First-principles data

Q: What does LDA give for Al$_{2}$AsSb [Pmm2]?
A: The density of states within about 0.2 eV of the Fermi energy is 0.325 states/eV per atom and the mean Fermi velocity ⟨v$_{F}$⟩ is 10.46 10⁵ m/s.

Q: What does r²SCAN+rVV10 give for Mo$_{2}$W$_{2}$Te$_{5}$SSe$_{2}$ [Cm]?
A: The distance from tellurium to the closest atom in its first coordination shell is 2.708 Å and the maximum first-shell bond length around tellurium is 2.735 Å.

Task: estimate the PBEsol result for Nb$_{2}$S$_{5}$ [I4/mmm] (at a pressure of 2 GPa).
Answer: volume 32.4 Å3/atom

Task: estimate the PBEsol+D3 result for SnMgSeTe [P$\bar{6}$m2].
Answer: density of states within about 0.2 eV of the Fermi energy 0.522 states/eV per atom

Task: estimate the PBE result for a sheet of Sn$_{3}$ZrS$_{8}$ (ε$_{biax}$ = +1.2% in plane).
Answer: ionization potential (IP) 6.76 eV

Task: estimate the PBEsol result for Ni$_{4}$GeSi$_{3}$ [Amm2].
Answer: volume 11.7 Å3/atom

Q: What does MACE-MPA-0 (machine-learned potential) give for Au$_{7}$Nb [Im$\bar{3}$m]?
A: The E$_{f}$ is 0.14 eV/atom.

Task: estimate the rSCAN result for NbSnSr$_{2}$O$_{6}$ [P4/mmm].
Answer: E$_{f}$ -2.75 eV/atom

Q: What does PW91 give for α-alane (aluminum hydride) (remark: without LO-TO splitting)?
A: The ω$_{max}$(Γ) is 2000 cm^-1.

Q: What does SCAN give for MgZrO$_{3}$ (magnesium zirconate) [P4mm]?
A: The average electron effective mass is 0.46 m0.

Task: estimate the LAK result for PtTa4C4Sn [P3m1] (at 1.5 GPa).
Answer: density of states within about 0.2 eV of the Fermi energy 0.553 states/eV per atom

Task: estimate the PBE result for SnHfO$_{4}$ [P$\bar{4}$m2].
Answer: theoretical smallest direct gap 1.556 eV